| compound | symmetry | case | method | remark | result |
|---|---|---|---|---|---|
| Nb$_{3}$HfO$_{6}$ | R-3 | - | r²SCAN, Reuss's bound at 300 K | - | r2SCAN-calculated K$_{Reuss}$ at room temperature 148.5 GPa |
| InCsAs$_{4}$ | C2 | temperature: 600, bands: hse06, carriers: electrons, doping: 19 | AMSET without the carriers' screening of phonons (r²SCAN's bands fitted to HSE06's, with spin-orbit coupling) | - | AMSET electron drift mobility at T = 600 K 30 cm2/V·s; AMSET electron mobility along the second-best axis at 600 K 33 cm2/V·s; relative contribution of polar optical phonons to electron scattering in the pure crystal at 600 K 94 %; intrinsic electron–polar-phonon scattering rate at 600 K 115.5 per ps; AMSET carrier mobility at an n-type doping level of 10¹⁹ cm⁻³ and T = 600 K 25 cm2/V·s; electron conductivity σ$_{n}$ at 600 K (10¹⁹ electrons/cm³, AMSET) 40 S/cm |
| scandium oxyiodide | C2/m | - | r²SCAN+rVV10 | - | magnetization M 0.00 Bohr magnetons per atom |
| Sn7As6Te | R-3 | spin-orbit: if heavy | Eliashberg theory (on r²SCAN's linear response, with PBEsol's spin-orbit correction) | - | clean-limit coherence length (r2SCAN, with any SOC correction) 218 nm; relative width of the superconducting gap distribution on the Fermi surface in r2SCAN, with any spin-orbit coupling correction 24 %; electron–phonon coupling constant times mean square phonon energy (r2SCAN, including any spin–orbit correction) 123 meV² |
| BiLiSe$_{2}$ | P3m1 | - | r²SCAN+rVV10 | - | magnetization M 0.00 Bohr magnetons per atom |
| LaSiAs$_{2}$P(100) | P2$_{1}$ | - | DFT-r2SCAN | - | surface energy 0.62 J/m2 |
| Sc3Al3C2O5 | P63/mmc | - | r²SCAN+rVV10 | - | bulk elastic modulus 197 GPa |
| TcBa$_{2}$Si$_{7}$O$_{18}$ | P312 | - | the spin-polarised Bethe-Salpeter equation (on G0W0's levels from HSE06) | - | BSE energy of the first d-d exciton 3.57 eV |
| Al$_{2}$MnSb$_{2}$Te | P3m1 | - | r²SCAN+rVV10 | - | site magnetic moment (max.) 4.34 μ_B; spontaneous magnetization 0.00 T; energy of the lowest non-ferromagnetic order relative to the ferromagnetic state -60 meV per magnetic atom |
| Nb$_{2}$TaTiC$_{2}$N$_{2}$ | R-3m | - | DFT-r2SCAN | - | shear modulus G 197 GPa; Young's modulus of elasticity 488 GPa |
| ScIn5O8 | R-3m | - | r²SCAN+rVV10 | - | theoretical density 6.48 g/cm^3; decomposition energy ΔE$_{d}$ (compound minus competing phases) 135 meV atom⁻¹; atomisation energy per atom 4.92 eV/atom |
| indium tellurate(0001) | P312 | - | DFT-r2SCAN | may be polar | surface energy 2.03 J/m2 |